First-principles data

compound  method  remark  result
single Sb adatom on clean AlN(10-10)  transition-state theory on HSE06//r2SCAN+rVV10 with r2SCAN+rVV10's prefactor  the same calculation in r2SCAN+rVV10 missed its lab check on barriers  single-path hopping rate in the most favorable direction at 25 °C 1.2 s⁻¹; single-path hopping rate in the most favorable direction at 100 °C 340 s⁻¹; single-path hopping rate in the most favorable direction at 250 °C 230000 s⁻¹; single-path hopping rate in the most favorable direction at 400 °C 8.3e+06 s⁻¹
adsorbed Ni monomer on Ir(111) stretched biaxially by 1.5%  transition-state theory on RPBE with r2SCAN+rVV10's prefactor  not checked against measurements; functionals disagree on its spin  single-path hopping rate in the most favorable direction at 25 °C 3.5e+08 s⁻¹; single-path hopping rate in the most favorable direction at 100 °C 2.2e+09 s⁻¹; single-path hopping rate in the most favorable direction at 250 °C 1.8e+10 s⁻¹; single-path hopping rate in the most favorable direction at 400 °C 5.6e+10 s⁻¹
atomic Na on a single PtS2 sheet (1T polytype, isolated adatom)  transition-state theory on PBEsol with r2SCAN+rVV10's prefactor  the same calculation in r2SCAN+rVV10 missed its lab check on barriers; only a scale, as the barrier is under 3 kT  single-path hopping rate in the most favorable direction at 100 °C 1.8e+11 s⁻¹; single-path hopping rate in the most favorable direction at 250 °C 3.7e+11 s⁻¹; single-path hopping rate in the most favorable direction at 400 °C 5.6e+11 s⁻¹
gallium adatom on gold (111)  transition-state theory on PBEsol with r2SCAN+rVV10's prefactor  the same calculation in r2SCAN+rVV10 missed its lab check on barriers  single-path hopping rate in the most favorable direction at 25 °C 3.8e+10 s⁻¹; single-path hopping rate in the most favorable direction at 100 °C 8.2e+10 s⁻¹
silicon adatom on osmium (0001)  transition-state theory on PBEsol with r2SCAN+rVV10's prefactor  the same calculation in r2SCAN+rVV10 missed its lab check on barriers  single-path hopping rate in the most favorable direction at 25 °C 1.2e+06 s⁻¹; single-path hopping rate in the most favorable direction at 100 °C 2.7e+07 s⁻¹; single-path hopping rate in the most favorable direction at 250 °C 9.1e+08 s⁻¹; single-path hopping rate in the most favorable direction at 400 °C 6.4e+09 s⁻¹
zinc adatom on tantalum (100)  transition-state theory on r2SCAN+rVV10  this method missed its lab check on barriers  single-path hopping rate in the most favorable direction at 25 °C 1.6 s⁻¹; single-path hopping rate in the most favorable direction at 100 °C 510 s⁻¹; single-path hopping rate in the most favorable direction at 250 °C 380000 s⁻¹; single-path hopping rate in the most favorable direction at 400 °C 1.5e+07 s⁻¹
a single Au adatom on Cu(100) under 3% of biaxial tension  transition-state theory on PBEsol with r2SCAN+rVV10's prefactor  not checked against measurements  single-path hopping rate in the most favorable direction at 25 °C 8.0 s⁻¹; single-path hopping rate in the most favorable direction at 100 °C 1600 s⁻¹; single-path hopping rate in the most favorable direction at 250 °C 650000 s⁻¹; single-path hopping rate in the most favorable direction at 400 °C 1.8e+07 s⁻¹
a single Rh adatom on Pt(111)  transition-state theory on RPBE with r2SCAN+rVV10's prefactor  the same calculation in r2SCAN+rVV10 missed its lab check on barriers  single-path hopping rate in the most favorable direction at 25 °C 2.5e+08 s⁻¹; single-path hopping rate in the most favorable direction at 100 °C 1.5e+09 s⁻¹; single-path hopping rate in the most favorable direction at 250 °C 1.1e+10 s⁻¹; single-path hopping rate in the most favorable direction at 400 °C 3.5e+10 s⁻¹
atomic Re on a single HfS2 sheet (1T polytype, isolated adatom)  transition-state theory on PBEsol  the same calculation in r2SCAN+rVV10 missed its lab check on barriers; the prefactor is assumed, and may be tenfold off  single-path hopping rate in the most favorable direction at 25 °C 0.96 s⁻¹; single-path hopping rate in the most favorable direction at 100 °C 450 s⁻¹; single-path hopping rate in the most favorable direction at 250 °C 540000 s⁻¹; single-path hopping rate in the most favorable direction at 400 °C 3e+07 s⁻¹
isolated Ru adatom on 2 ML of pseudomorphic Co on Rh(111)  transition-state theory on RPBE with PBEsol's prefactor  not checked against measurements; it's partly embedded in the top layer; functionals disagree on its spin; the added element's arrangement is assumed  single-path hopping rate in the most favorable direction at 25 °C 2.2e+08 s⁻¹; single-path hopping rate in the most favorable direction at 100 °C 1.6e+09 s⁻¹; single-path hopping rate in the most favorable direction at 250 °C 1.5e+10 s⁻¹; single-path hopping rate in the most favorable direction at 400 °C 5e+10 s⁻¹
single In adatom on monolayer MoTe2  transition-state theory on rev-vdW-DF2 with r2SCAN+rVV10's prefactor  the same calculation in r2SCAN+rVV10 missed its lab check on barriers; the program warned about an electronic state  single-path hopping rate in the most favorable direction at 25 °C 5.6e+10 s⁻¹
single F adatom on clean InP(110)  transition-state theory on HSE06//r2SCAN+rVV10 with r2SCAN+rVV10's prefactor  the same calculation in r2SCAN+rVV10 missed its lab check on barriers; the prefactor is assumed, and may be tenfold off  single-path hopping rate in the most favorable direction at 25 °C 780 s⁻¹; single-path hopping rate in the most favorable direction at 100 °C 66000 s⁻¹; single-path hopping rate in the most favorable direction at 250 °C 1e+07 s⁻¹; single-path hopping rate in the most favorable direction at 400 °C 1.7e+08 s⁻¹
single Rh adatom on monolayer MoSe2  transition-state theory on r2SCAN+rVV10  this method missed its lab check on barriers  single-path hopping rate in the most favorable direction at 25 °C 0.044 s⁻¹; single-path hopping rate in the most favorable direction at 100 °C 33 s⁻¹; single-path hopping rate in the most favorable direction at 250 °C 63000 s⁻¹; single-path hopping rate in the most favorable direction at 400 °C 4.2e+06 s⁻¹
hydrogen adatom on aluminum (110)  transition-state theory on RPBE with r2SCAN+rVV10's prefactor  the same calculation in r2SCAN+rVV10 missed its lab check on barriers  single-path hopping rate in the most favorable direction at 25 °C 2.1e+08 s⁻¹; single-path hopping rate in the most favorable direction at 100 °C 1.8e+09 s⁻¹; single-path hopping rate in the most favorable direction at 250 °C 2.1e+10 s⁻¹; single-path hopping rate in the most favorable direction at 400 °C 8.5e+10 s⁻¹
titanium adatom on niobium (110)  transition-state theory on PBEsol with r2SCAN+rVV10's prefactor  the same calculation in r2SCAN+rVV10 missed its lab check on barriers; functionals disagree on its spin  single-path hopping rate in the most favorable direction at 25 °C 1.1e+09 s⁻¹; single-path hopping rate in the most favorable direction at 100 °C 4.7e+09 s⁻¹; single-path hopping rate in the most favorable direction at 250 °C 2.6e+10 s⁻¹; single-path hopping rate in the most favorable direction at 400 °C 6.9e+10 s⁻¹
isolated W adatom on Ti(0001) under 1.5% biaxial compressive strain  transition-state theory on RPBE with PBEsol's prefactor  not checked against measurements; functionals disagree on its spin  single-path hopping rate in the most favorable direction at 25 °C 6.4e+09 s⁻¹; single-path hopping rate in the most favorable direction at 100 °C 1.9e+10 s⁻¹; single-path hopping rate in the most favorable direction at 250 °C 6.7e+10 s⁻¹
lone Mn adatom on F/Si(111) with every first-layer Si atom bearing one F  transition-state theory on rev-vdW-DF2 with r2SCAN+rVV10's prefactor  the same calculation in r2SCAN+rVV10 missed its lab check on barriers; functionals disagree on its spin; an idealized termination; only a scale, as the barrier is under 3 kT  single-path hopping rate in the most favorable direction at 400 °C 1.2e+11 s⁻¹
adsorbed Au monomer on Ru(0001) stretched biaxially by 3%  transition-state theory on r2SCAN+rVV10  not checked against measurements; only a scale, as the barrier is under 3 kT  single-path hopping rate in the most favorable direction at 250 °C 7.3e+10 s⁻¹; single-path hopping rate in the most favorable direction at 400 °C 1.3e+11 s⁻¹
a single W adatom on Ag(111) under 3% of biaxial compression  transition-state theory on PBEsol with r2SCAN+rVV10's prefactor  not checked against measurements; only a scale, as the barrier is under 3 kT  single-path hopping rate in the most favorable direction at 25 °C 4.1e+11 s⁻¹; single-path hopping rate in the most favorable direction at 100 °C 4.9e+11 s⁻¹; single-path hopping rate in the most favorable direction at 250 °C 6e+11 s⁻¹; single-path hopping rate in the most favorable direction at 400 °C 6.7e+11 s⁻¹
a single Al adatom on Re(0001)  transition-state theory on PBEsol with r2SCAN+rVV10's prefactor  the same calculation in r2SCAN+rVV10 missed its lab check on barriers  single-path hopping rate in the most favorable direction at 25 °C 7.8e+08 s⁻¹; single-path hopping rate in the most favorable direction at 100 °C 4.4e+09 s⁻¹; single-path hopping rate in the most favorable direction at 250 °C 3.1e+10 s⁻¹; single-path hopping rate in the most favorable direction at 400 °C 9.3e+10 s⁻¹
single O atom adsorbed on clean orthorhombic NiSi(010) (Pnma axes, b shortest)  transition-state theory on r2SCAN+rVV10  this method missed its lab check on barriers; a lower route may have been missed; probably depends on the cell's size; the thin slab distorts; the surface is metastable, as it has a lower form  single-path hopping rate in the most favorable direction at 25 °C 2.1e-08 s⁻¹; single-path hopping rate in the most favorable direction at 100 °C 0.00030 s⁻¹; single-path hopping rate in the most favorable direction at 250 °C 16 s⁻¹; single-path hopping rate in the most favorable direction at 400 °C 6700 s⁻¹
single Mn adatom on clean NiAl(110)  transition-state theory on RPBE with r2SCAN+rVV10's prefactor  the same calculation in r2SCAN+rVV10 missed its lab check on barriers  single-path hopping rate in the most favorable direction at 25 °C 2.3e+06 s⁻¹; single-path hopping rate in the most favorable direction at 100 °C 4.4e+07 s⁻¹; single-path hopping rate in the most favorable direction at 250 °C 1.3e+09 s⁻¹; single-path hopping rate in the most favorable direction at 400 °C 8.4e+09 s⁻¹
a single P adatom on bare CoSi2(111), ending in a Si-Co-Si trilayer  transition-state theory on r2SCAN+rVV10  this method missed its lab check on barriers; the prefactor is assumed, and may be tenfold off  single-path hopping rate in the most favorable direction at 25 °C 1.4e+07 s⁻¹; single-path hopping rate in the most favorable direction at 100 °C 2.3e+08 s⁻¹; single-path hopping rate in the most favorable direction at 250 °C 6.5e+09 s⁻¹; single-path hopping rate in the most favorable direction at 400 °C 4.4e+10 s⁻¹
a single Ta adatom on monolayer h-BN  transition-state theory on r2SCAN+rVV10  this method missed its lab check on barriers; assumes that the spin changes freely along the path; functionals disagree on its spin  single-path hopping rate in the most favorable direction at 25 °C 4.1e+08 s⁻¹; single-path hopping rate in the most favorable direction at 100 °C 1.7e+09 s⁻¹; single-path hopping rate in the most favorable direction at 250 °C 8.5e+09 s⁻¹; single-path hopping rate in the most favorable direction at 400 °C 2.1e+10 s⁻¹
hydrogen adatom on palladium (111)  transition-state theory on r2SCAN+rVV10 with PBEsol's prefactor  this method missed its lab check on barriers; the slab's magnetism may be an artefact  single-path hopping rate in the most favorable direction at 25 °C 3e+10 s⁻¹; single-path hopping rate in the most favorable direction at 100 °C 1e+11 s⁻¹; single-path hopping rate in the most favorable direction at 250 °C 4.4e+11 s⁻¹
a single Ga adatom on monolayer 1T-ZrS2  transition-state theory on r2SCAN+rVV10  this method missed its lab check on barriers; may depend on the cell and k-mesh  single-path hopping rate in the most favorable direction at 25 °C 6.7e+09 s⁻¹; single-path hopping rate in the most favorable direction at 100 °C 2.1e+10 s⁻¹; single-path hopping rate in the most favorable direction at 250 °C 7.3e+10 s⁻¹
a single Au adatom on bare wurtzite ZnO(10-10)  transition-state theory on rev-vdW-DF2 with r2SCAN+rVV10's prefactor  the same calculation in r2SCAN+rVV10 missed its lab check on barriers  single-path hopping rate in the most favorable direction at 25 °C 1.1e+09 s⁻¹; single-path hopping rate in the most favorable direction at 100 °C 4.6e+09 s⁻¹; single-path hopping rate in the most favorable direction at 250 °C 2.4e+10 s⁻¹; single-path hopping rate in the most favorable direction at 400 °C 6e+10 s⁻¹
single fluorine adatom on bare WC(0001) ending in W  transition-state theory on r2SCAN+rVV10  this method missed its lab check on barriers  single-path hopping rate in the most favorable direction at 25 °C 200 s⁻¹; single-path hopping rate in the most favorable direction at 100 °C 26000 s⁻¹; single-path hopping rate in the most favorable direction at 250 °C 7.2e+06 s⁻¹; single-path hopping rate in the most favorable direction at 400 °C 1.6e+08 s⁻¹
sodium adatom on molybdenum (100)  transition-state theory on r2SCAN+rVV10 with PBEsol's prefactor  this method missed its lab check on barriers; the slab's magnetism may be an artefact  single-path hopping rate in the most favorable direction at 25 °C 4e+10 s⁻¹; single-path hopping rate in the most favorable direction at 100 °C 8.7e+10 s⁻¹
Ni single adatom on graphene, 3% biaxial stretch  transition-state theory on rev-vdW-DF2 with r2SCAN+rVV10's prefactor  the same calculation in r2SCAN+rVV10 missed its lab check on barriers  single-path hopping rate in the most favorable direction at 25 °C 1.3e+08 s⁻¹; single-path hopping rate in the most favorable direction at 100 °C 1e+09 s⁻¹; single-path hopping rate in the most favorable direction at 250 °C 1.1e+10 s⁻¹; single-path hopping rate in the most favorable direction at 400 °C 4.1e+10 s⁻¹